Simulation summary

crystal & space group & theory & result \\
\hline
BaHfBr6 & C2/m & HSE & theoretical band gap 4.0 eV \\
KTlZnCl6 & P312 & r2SCAN+rVV10 & ΔE_hull 14 meV per atom; cohesive energy E_c 2.84 eV per atom; calculated density 3.48 g/cm^3; formation enthalpy with spin-orbit coupling -1.400 eV per atom \\